crystal & symmetry & case & functional & remark & result \\
\hline
NbSi$_{2}$ & #180 & randomly distributed Si vacancies, concentration 5% on the silicon sublattice, 3.2 per 100 sites overall, frozen ions, orientationally averaged & LDA + Kubo-Greenwood on PBEsol geometries & not checked against measurements & electrical resistivity in the T → 0 limit 128 micro-ohm cm; residual resistivity per unit defect concentration 40 μΩ cm per % of sites \\
Pd$_{2}$Si & #189 & chemical (antisite) disorder, S$_{LRO}$ = 0.50, versus 1 for the ordered crystal and 0 for random site occupancy, static ions, orientational average & PBEsol + Kubo-Greenwood & not checked against measurements; part may come from the host's own distortion; the lattice partly rebuilt itself on relaxing; a cell changed shape, which a film might not allow & electrical resistivity in the T → 0 limit 148 micro-ohm cm \\